DFT (r2SCAN) gives an ordered alloy with Cr on 1 of 8 Ti sites in TiN (Fm-3m) (neutral Ti7CrN8 cell of symmetry Fm-3m, in tension along [100], other stresses relaxed) (remark: the structure may change to another form before the highest stress; the magnetic moment jumps along the path) a min. Cr-N distance at max. stress (neighbors defined at zero strain) of 2.05 angstrom, a d_max(Cr–N) at peak stress over pairs that are neighbors at zero strain of 2.76 angstrom, a min. Ti-N distance at max. stress (neighbors defined at zero strain) of 2.05 angstrom and a d_max(Ti–N) at peak stress over pairs that are neighbors at zero strain of 2.53 angstrom.